Computed values

RbK2TbCl6 (No. 146) / r2SCAN, of the electrons alone, at long wavelengths / real part of the refractive index 1.540 / birefringence δ 0.006